First-principles data

formula & symmetry & case & theory & electronic density of states near the Fermi level (within about 0.4 eV) [states/eV per atom] \\
\hline
Ni-Cu-Al compound Ni3CuAl4 & R-3m & gallium-on-aluminum substitution (GaAl) (14-fold site), 6.25% Ga & PBEsol & 0.325 \\